DFT results

r2SCAN+rVV10 gives monoclinic MnSbSe4 (C2/m, #12) (remark: the magnetic order is undecided) a magnetic moment of 0.0 Bohr magnetons per atom.